Fe2Mg (P6_3/mmc, hexagonal), V_Mg^{×} center, 36-atom cell by DFT (PBEsol) → N(E) within ~0.4 eV of E_F 1.025 states/eV per atom, spin polarisation of the electronic states near the Fermi level -10.21 %, net spin magnetization integrated over the cell 39.48 Bohr magnetons, maximum spin magnetic moment on a single atom 1.837 Bohr magnetons
Mo2C (P-31m, trigonal), Fe_Mo center, 1 in 18 by DFT (PBEsol) → substitutional energy 0.7 eV
Sc5Si2Sb (Fmmm, orthorhombic), Ta_Sc center (4-fold site), 1 in 20 by DFT (PBEsol) → substitutional energy 0.5 eV
AuSr2 (Pnnm, orthorhombic), (001)-oriented surface, 6.7 Å film by DFT (PBEsol) → vacuum work function 2.8 eV
Sn3CuAu2 (C2/m, monoclinic), (100)-oriented surface, 19.5 Å film by HSE06 hybrid DFT (remark: doubtful: it includes the strain energy of another functional's geometry) → surface energy per unit area 0.8 J m⁻²
Al8NiSc2 (P4/mmm, tetragonal), Ni_Al^{×} center (site 3 of 3), 44-atom cell by DFT-LDA → N(E) within ~0.4 eV of E_F 0.334 states/eV per atom
In7Au2Sr3 (C2/m, monoclinic), (100)-oriented surface, 15.0 Å film by r2SCAN+rVV10 → surface energy per unit area 0.8 J m⁻²
Zr4GeC2As, film with its surfaces parallel to the (11-20) planes, about 8 Å thick by DFT (PBEsol) → N(E) within ~0.2 eV of E_F 0.417 states/eV per atom
SrMgPt2Sn (I-4m2) by r2SCAN+SOC → N(E) within ~0.4 eV of E_F 0.448 states/eV per atom
Au2HgSiSTe3 (Cm) by optPBE-vdW → average volume per atom 30 A^3/atom
Cu3AgSr2Sb4 (P-4m2, tetragonal), V_Sr^{×} center, 40-atom cell by HSE06 hybrid DFT → N(E) within ~0.4 eV of E_F 0.296 states/eV per atom
β-Cu2BaS2, La_Ba center, 1 in 5 by HSE06 hybrid DFT (remark: doubtful) → calculated widest gap in the density of states around E_F 0.801 eV, net spin magnetization integrated over the cell 0.500 Bohr magnetons, maximum spin magnetic moment on a single atom 0.189 Bohr magnetons [measured: undoped Cu2BaS2 (phase not stated): band gap 2.3 eV]
Rb2Te5 (C2/m, monoclinic), (110)-oriented surface, 13.5 Å film by sX-LDA → calculated energy gap 1.1 eV
La2Pd2Pb (P4/mbm), Ni substituting for Pd, 1 in 12 by r2SCAN meta-GGA → length of lattice vector a 8.014 angstrom, unit-cell edge length c 3.912 angstrom, average nearest-neighbor distance at the 9-coordinate dopant site 3.023 angstrom, per-atom volume change ΔV/V_0 -0.719 %
ZnRh3La2 (R-3m, rhombohedral), Zn_Rh^{×} center, 24-atom cell by BLYP → N(E) within ~0.4 eV of E_F 0.473 states/eV per atom
Fe7Zr6 (R-3m, rhombohedral), (10-11)-oriented surface, 8.5 Å film by DFT (PBEsol) → surface energy per unit area 2.4 J m⁻²
ordered In0.5Al0.25Ga0.25S0.75Se0.25, nanosheet by HSE06@PBE (remark: doubtful) → IP 6.7 eV
Zn2Ti3O, film with its surfaces parallel to the (001) planes, about 8 Å thick (on the ordered crystal's own axes), with Hf for the outermost Ti by DFT (PBEsol) → vacuum work function 3.6 eV
Pb4MgSe5 (C2/m, monoclinic), (100)-oriented surface, 12.2 Å film by HSE06 hybrid DFT → average nearest-neighbour interatomic distance 2.764 angstrom, film thickness (nucleus to nucleus) 10.57 angstrom, shortest interatomic distance 2.565 angstrom
AlIn2Te4 (I-42m, tetragonal), (101)-oriented surface, 5.7 Å film by HSE06 hybrid DFT (remark: doubtful: it includes the strain energy of another functional's geometry) → surface energy per unit area 0.2 J m⁻²
CoTa (Cmcm, orthorhombic), (010)-oriented surface, 12.4 Å film by DFT (PBEsol) → vacuum work function 4.0 eV
Sb2Ge2O7 (C2/m, monoclinic) by SevenNet-l3i5 (machine-learned potential) → average volume per atom 15 A^3/atom
HfS2Cl2 (C2/m), sheet, 2 layers by DFT-LDA → IP 6.3 eV
AgAuZr4 (P4/mmm, tetragonal), (101)-oriented surface, 12.5 Å film by MS-B86bl → vacuum work function 3.1 eV